Calculated properties

## reduced-density amorphous InGaZnO4 (ρ = 5.24 g cm⁻³), In atom (bonded to 5 O at 2.09 to 2.21 Å), defect-free, quenched sample 5
HSE06 on r2SCAN geometries results
remark: such values missed their lab check, which had only other elements; a learned potential made the glass
¹¹⁵In nuclear quadrupole coupling constant (C_Q): 195 MHz

## amorphous In-Ga-Zn-O (In:Ga:Zn = 1:1:2), In atom (with a share of the trapped electrons; neighbours O at 2.19, 2.22, 2.23 and 2.42 Å; nearest metal Zn at 2.85 Å; 3.47 Å from the defect) at an O vacancy holding one H (charge -1; as H on metal; the missing O was bonded to 1 In, 1 Ga and 2 Zn; nearest metals Zn at 2.0 Å, Ga at 2.0 Å, In at 2.1 Å, Zn at 2.3 Å and Zn at 3.4 Å)
HSE06 on r2SCAN geometries results
remark: such values missed their lab check, which had only other elements; a learned potential made the glass; it may ionize in a larger cell; metals trap two of the electrons, and in HSE06 such forms are almost never as stable as charge +1
¹¹⁵In nuclear quadrupole coupling constant (C_Q): 404 MHz
EFG asymmetry parameter η: 0.58

## amorphous In-Ga-Zn-O (In:Ga:Zn = 4:2:3), In atom (bonded to 5 O at 2.09 to 2.29 Å), defect-free, quenched sample 1
r2SCAN with semicore states results
remark: such values missed their lab check, which had only other elements; a learned potential made the glass; the sign means little, as η is near 1
¹¹⁵In nuclear quadrupole coupling constant (C_Q): 96 MHz

## amorphous In-Ga-Zn-O (In:Ga:Zn = 5:1:3), In atom (with a share of the trapped electrons; neighbours O at 2.12, 2.27, 2.29, 2.34 and 2.36 Å; nearest metal Zn at 2.84 Å; 2.01 Å from the defect) at an O vacancy (charge 0; the missing O was bonded to 3 In; nearest metals In at 2.0 Å, Zn at 2.2 Å, In at 2.4 Å, In at 2.5 Å and In at 2.9 Å)
HSE06 on r2SCAN geometries results
remark: such values missed their lab check, which had only other elements; a learned potential made the glass; the structure isn't a minimum in HSE06; it may ionize in a larger cell
¹¹⁵In nuclear quadrupole coupling constant (C_Q): -189 MHz
EFG asymmetry parameter η: 0.74

## amorphous In-Ga-Zn oxide (In:Ga:Zn = 1:3:2), In atom (bonded to 6 O at 2.10 to 2.34 Å), defect-free, quenched sample 3
r2SCAN with semicore states results
remark: such values missed their lab check, which had only other elements; a learned potential made the glass
¹¹⁵In nuclear quadrupole coupling constant (C_Q): 302 MHz

## amorphous In-Ga-Zn-O (In:Ga:Zn = 1:1:4), In atom (bonded to 5 O; 3.80 Å from the defect) at an O vacancy (charge +2; the missing O was bonded to 2 In and 2 Zn; nearest metals Zn at 2.4 Å, In at 2.4 Å, In at 2.4 Å, Zn at 2.9 Å and Zn at 3.4 Å)
HSE06 on r2SCAN geometries results
remark: such values missed their lab check, which had only other elements; a learned potential made the glass
¹¹⁵In nuclear quadrupole coupling constant (C_Q): -266 MHz

## amorphous InGaO_x (In/Ga = 2/1), In atom (with a share of the trapped electrons; neighbours O at 2.18, 2.18, 2.18 and 2.21 Å; nearest metal In at 2.82 Å; 1.88 Å from the defect) at an O vacancy holding one H (charge -1; as H on metal; the missing O was bonded to 2 In and 1 Ga; nearest metals In at 1.4 Å, In at 1.9 Å, Ga at 2.2 Å, In at 3.4 Å and In at 3.4 Å)
LAK on r2SCAN geometries results
remark: such values missed their lab check, which had only other elements; a learned potential made the glass; metals trap two of the electrons, and in HSE06 such forms are almost never as stable as charge +1
¹¹⁵In nuclear quadrupole coupling constant (C_Q): 285 MHz
EFG asymmetry parameter η: 0.76

## amorphous InGaO_x (In/Ga = 1/1), In atom (bonded to 5 O; 3.47 Å from the defect) at an O vacancy (charge 0; the missing O was bonded to 1 In and 3 Ga; nearest metals In at 1.5 Å, Ga at 1.6 Å, Ga at 2.7 Å, Ga at 2.7 Å and Ga at 3.1 Å)
r²SCAN results
remark: such values missed their lab check, which had only other elements; a learned potential made the glass; includes a lasting rearrangement of the glass
¹¹⁵In nuclear quadrupole coupling constant (C_Q): -364 MHz
EFG asymmetry parameter η: 0.62

## amorphous In-Ga-Zn-O (In:Ga:Zn = 2:1:2), In atom (bonded to 4 O; to 5 O without the defect; 2.22 Å from the defect) at an O vacancy (charge 0; the missing O was bonded to 1 In, 1 Ga and 1 Zn; nearest metals Ga at 1.5 Å, Zn at 1.6 Å, In at 2.2 Å, Zn at 3.3 Å and Zn at 3.4 Å)
r²SCAN results
remark: such values missed their lab check, which had only other elements; a learned potential made the glass
¹¹⁵In nuclear quadrupole coupling constant (C_Q): 219 MHz
EFG asymmetry parameter η: 0.48

## amorphous In-Zn oxide (In:Zn = 1:3), In atom (bonded to 5 O and 1 H; to 6 O without the defect; 1.85 Å from the defect) at an O vacancy holding two H (charge +2; as one H on metal and a hydroxyl; the missing O was bonded to 3 In and 1 Zn; nearest metals Zn at 2.1 Å, In at 2.1 Å, In at 2.2 Å, In at 2.7 Å and Zn at 2.8 Å)
HSE06 on r2SCAN geometries results
remark: such values missed their lab check, which had only other elements; a learned potential made the glass
¹¹⁵In nuclear quadrupole coupling constant (C_Q): -241 MHz

## amorphous InZnO_x (In/Zn = 2/1), In atom (bonded to 6 O; 3.68 Å from the defect) at an O vacancy (charge +2; the missing O was bonded to 3 In; nearest metals In at 2.2 Å, In at 2.4 Å, In at 2.6 Å, In at 3.2 Å and Zn at 3.3 Å)
HSE06 on r2SCAN geometries results
remark: such values missed their lab check, which had only other elements; a learned potential made the glass
¹¹⁵In nuclear quadrupole coupling constant (C_Q): -191 MHz

## amorphous-phase In2O3, In atom (bonded to 5 O at 2.09 to 2.17 Å) (the lower in coupling of 2 such), defect-free, quenched sample 3
r2SCAN with semicore states results
remark: such values missed their lab check, which had only other elements; a learned potential made the glass
¹¹⁵In nuclear quadrupole coupling constant (C_Q): 147 MHz

## amorphous In-Ga-Zn-O (In:Ga:Zn = 3:1:2), In atom (bonded to 5 O; 2.81 Å from the defect) at interstitial H (charge -1; as H on metal; nearest metals In at 1.8 Å, Zn at 1.8 Å, In at 2.8 Å, Zn at 2.8 Å and Zn at 3.0 Å)
LAK on r2SCAN geometries results
remark: such values missed their lab check, which had only other elements; a learned potential made the glass; usually not the lowest form at this charge; includes a lasting rearrangement of the glass
¹¹⁵In nuclear quadrupole coupling constant (C_Q): -271 MHz

## amorphous InZnO_x (In/Zn = 1/1), In atom (bonded to 5 O; 2.65 Å from the defect) at interstitial H (charge -1; as a hydroxyl; nearest metals In at 2.6 Å, In at 2.7 Å, In at 2.7 Å, Zn at 2.9 Å and Zn at 3.1 Å)
LAK on r2SCAN geometries results
remark: such values missed their lab check, which had only other elements; a learned potential made the glass; metals trap two of the electrons, and in HSE06 such forms are almost never as stable as charge +1; includes a lasting rearrangement of the glass; the sign means little, as η is near 1
¹¹⁵In nuclear quadrupole coupling constant (C_Q): -210 MHz

## amorphous In-Ga-Zn-O (In:Ga:Zn = 10:1:1), In atom (bonded to 5 O at 2.10 to 2.23 Å), defect-free, quenched sample 4
r²SCAN results
remark: such values missed their lab check, which had only other elements; a learned potential made the glass
¹¹⁵In nuclear quadrupole coupling constant (C_Q): -152 MHz
EFG asymmetry parameter η: 0.61

## amorphous InZnO_x (In/Zn = 1/5), In atom (neighbours O at 2.06, 2.08, 2.10, 2.16 and 2.18 Å; nearest metal Zn at 2.90 Å; 2.93 Å from the defect) at an O vacancy (charge +2; the missing O was bonded to 3 In; nearest metals In at 2.1 Å, In at 2.3 Å, In at 2.9 Å, Zn at 2.9 Å and Zn at 3.1 Å)
r²SCAN results
remark: such values missed their lab check, which had only other elements; a learned potential made the glass; includes a lasting rearrangement of the glass
¹¹⁵In nuclear quadrupole coupling constant (C_Q): 315 MHz
EFG asymmetry parameter η: 0.59

## amorphous InZnO_x (In/Zn = 1/2), In atom (bonded to 5 O; 3.07 Å from the defect) at interstitial H (charge -1; as a hydroxyl; nearest metals Zn at 2.4 Å, In at 2.4 Å, In at 2.8 Å, Zn at 3.0 Å and In at 3.0 Å)
r²SCAN results
remark: such values missed their lab check, which had only other elements; a learned potential made the glass; it may ionize in a larger cell; metals trap two of the electrons, and in HSE06 such forms are almost never as stable as charge +1
¹¹⁵In nuclear quadrupole coupling constant (C_Q): -79 MHz
EFG asymmetry parameter η: 0.79

## amorphous In-Ga-Zn oxide (In:Ga:Zn = 4:1:1), In atom (bonded to 5 O; 2.87 Å from the defect) at an O vacancy (charge 0; the missing O was bonded to 3 In; nearest metals In at 1.5 Å, In at 1.9 Å, In at 2.9 Å, In at 3.5 Å and In at 3.7 Å)
LAK on r2SCAN geometries results
remark: such values missed their lab check, which had only other elements; a learned potential made the glass; the structure isn't a minimum in HSE06
¹¹⁵In nuclear quadrupole coupling constant (C_Q): 251 MHz

## amorphous In-Ga-Zn-O (In:Ga:Zn = 3:2:1), In atom (neighbours O at 2.12, 2.12, 2.14, 2.14 and 2.16 Å; nearest metal Zn at 3.07 Å; 2.2 Å from the defect) at an O vacancy (charge +2; the missing O was bonded to 2 In and 1 Ga; nearest metals In at 2.2 Å, Ga at 2.3 Å, In at 2.6 Å, In at 3.0 Å and Ga at 3.4 Å)
LAK on r2SCAN geometries results
remark: such values missed their lab check, which had only other elements; a learned potential made the glass
¹¹⁵In nuclear quadrupole coupling constant (C_Q): 256 MHz
EFG asymmetry parameter η: 0.56

## amorphous In-Ga-Zn-O (In:Ga:Zn = 2:1:1), In atom (bonded to 6 O; 3.48 Å from the defect) at an O vacancy (charge +2; the missing O was bonded to 3 In and 1 Zn; nearest metals Zn at 2.1 Å, In at 2.2 Å, In at 2.8 Å, In at 2.9 Å and Ga at 3.1 Å)
LAK on r2SCAN geometries results
remark: such values missed their lab check, which had only other elements; a learned potential made the glass; includes a lasting rearrangement of the glass
¹¹⁵In nuclear quadrupole coupling constant (C_Q): -145 MHz

## amorphous In-Ga-Zn oxide (In:Ga:Zn = 3:1:1), In atom (bonded to 6 O; 2.58 Å from the defect) at interstitial H (charge +1; as a hydroxyl; nearest metals Zn at 2.4 Å, In at 2.6 Å, Ga at 2.7 Å, In at 3.1 Å and In at 3.1 Å)
HSE06 on r2SCAN geometries results
remark: such values missed their lab check, which had only other elements; a learned potential made the glass
¹¹⁵In nuclear quadrupole coupling constant (C_Q): 138 MHz

## amorphous In-Zn oxide (In:Zn = 5:1), In atom (bonded to 5 O; 2.03 Å from the defect) at an O vacancy (charge 0; the missing O was bonded to 4 In; nearest metals In at 2.0 Å, In at 2.1 Å, In at 2.3 Å, In at 2.4 Å and In at 3.5 Å)
LAK on r2SCAN geometries results
remark: such values missed their lab check, which had only other elements; a learned potential made the glass; it may ionize in a larger cell
¹¹⁵In nuclear quadrupole coupling constant (C_Q): 230 MHz